DFT results

r2SCAN gives the InAlAs$_{2}$ (001)/Zr$_{2}$Ni interface an interface energy of -0.30 J/m².
r2SCAN predicts that the 6H-SiC (000$\bar{1}$)/YS interface has an interface energy of 1.42 J/m².
r2SCAN predicts that the β-Ga$_{2}$O$_{3}$ ($\bar{2}$01)/YPd$_{3}$ interface has an interface energy of -0.13 J/m².
r2SCAN gives TaV2 on AlGaN2(000-1) an interface energy of 0.06 J/m².
r2SCAN gives the Si (111)/Hf$_{2}$Si interface, with Al segregation an interface energy of 0.86 J/m².
r2SCAN gives the Si (001)/TiZn$_{3}$ interface an interface energy of 0.21 J/m².
r2SCAN gives the AlN (10$\bar{1}$0)/HfGa$_{3}$ interface an interface energy of 2.05 J/m².
r2SCAN gives the β-Ga$_{2}$O$_{3}$ (100)/Au$_{2}$Pb interface an interface energy of 0.92 J/m².
r2SCAN gives MgPd on SiGe(110) an interface energy of 0.58 J/m².
r2SCAN gives the β-Ga$_{2}$O$_{3}$ (001)/Ca$_{3}$Au interface an interface energy of -3.86 J/m².
r2SCAN predicts that the GaAs (001)/Ti$_{5}$Si$_{3}$ interface has an interface energy of 0.53 J/m².
r2SCAN gives the Si (111)/CoSi interface, with Ga segregation an interface energy of 1.47 J/m².
r2SCAN gives the Si (110)/WSi$_{2}$ interface, with Ti segregation an interface energy of 1.02 J/m².
r2SCAN predicts that the InAs (110)/HfIr$_{3}$ interface has an interface energy of 1.15 J/m².
r2SCAN gives the ZnO (10$\bar{1}$0)/CaGe interface an interface energy of -1.99 J/m².
r2SCAN predicts that Er3Si5 on diamond(110) has an interface energy of 3.81 J/m².